DFT results

Q: What does LDA give for Co2Ni3Si10 in Immm (+3% uniaxial strain along [100], other dimensions held) (remark: doubtful: the average over energy may be far from the value at the Fermi level itself, and can even change the other way)?
A: The N(E) within ~0.4 eV of EF is 0.195 states/eV per atom.

Task: estimate the PBE result for monoclinic zinc tungstate (remark: doubtful).
Answer: directional harmonic mean hole mass ⟨1/mh*⟩⁻¹ 1.748 mₑ